PET-OMat-S (machine-learned potential) predicts that the (010) surface of HfSnO4 in Cmmm (6.8 Å film) has a surface energy of 0.94 J/m².

HSE06@PBE predicts that LiSbSe2(010) in Cm (5.7 Å film) has an electron affinity of 4.10 eV.

PBEsol gives L12 MnZn3(111) in Pm-3m (6.6 Å film) (remark: not the ground state) a density of states within about 0.2 eV of the Fermi level of 0.570 states/eV per atom and a largest spin moment on one atom of 3.612 μB.

PBE gives BiSbTe4 in C2/m a density of states within about 0.2 eV of the Fermi level of 0.568 states/eV per atom.

PET-OMAD-S (machine-learned potential) gives epsilon-FeSi-type nickel monosilicide(001) (4.5 Å film) a surface energy of 1.11 J/m².

LDA predicts that ScCu2N2I in P-6m2 has a density of states within about 0.2 eV of the Fermi level of 0.782 states/eV per atom.

In the lab, SnO2 (P42/mnm) shows an electron affinity of 4.9 eV. PBEsol gives the (001) surface of alpha-PbO2-type SnO2 in Pbcn (7.9 Å film) an electron affinity of 6.62 eV.

HSE06 gives Mg2SnS3(010) in Immm (11.0 Å film) an electron affinity of 2.38 eV.